Q: What does r²SCAN with HSE06's shift give for amorphous Si79Ge21 oxide (remark: a learned potential made the glass)?
A: The calculated optical band gap E$_{g}$ from the Tauc plot is 5.975 eV and the optical constant n at 633 nm is 1.503.

Task: estimate the r²SCAN with HSE06's shift result for amorphous 55Nb$_{2}$O$_{5}$·45TeO$_{2}$ (remark: a learned potential made the glass).
Answer: calculated optical band gap E$_{g}$ from the Tauc plot 3.920 eV and optical constant n at 633 nm 2.181

Q: What does r²SCAN with HSE06's shift give for amorphous Ti52Nb48 oxide (remark: a learned potential made the glass)?
A: The calculated optical band gap E$_{g}$ from the Tauc plot is 4.014 eV and the optical constant n at 633 nm is 2.346.

Q: What does r²SCAN with HSE06's shift give for amorphous 25La$_{2}$O$_{3}$·38.7ZrO$_{2}$·36.2TiO$_{2}$ (remark: a learned potential made the glass)?
A: The calculated optical band gap E$_{g}$ from the Tauc plot is 4.622 eV and the optical constant n at 633 nm is 2.160.

Task: estimate the r²SCAN with HSE06's shift result for amorphous Ga$_{5}$Ge$_{12}$Sb$_{11}$Te$_{72}$ (remark: a learned potential made the glass; this method failed a lab check: Tauc gap, between like materials).
Answer: calculated optical band gap E$_{g}$ from the Tauc plot 0.589 eV

Q: What does r²SCAN with HSE06's shift give for amorphous Si73P27 oxide (remark: a learned potential made the glass)?
A: The calculated optical band gap E$_{g}$ from the Tauc plot is 7.648 eV and the optical constant n at 633 nm is 1.489.

Q: What does r²SCAN with HSE06's shift give for amorphous 51Ta$_{2}$O$_{5}$·40Nb$_{2}$O$_{5}$·9Bi$_{2}$O$_{3}$ (remark: a learned potential made the glass)?
A: The calculated optical band gap E$_{g}$ from the Tauc plot is 4.277 eV and the optical constant n at 633 nm is 2.099.

Q: What does r²SCAN with HSE06's shift give for amorphous 36ZrO$_{2}$·33HfO$_{2}$·31SiO$_{2}$ (remark: a learned potential made the glass)?
A: The calculated optical band gap E$_{g}$ from the Tauc plot is 5.572 eV and the optical constant n at 633 nm is 1.932.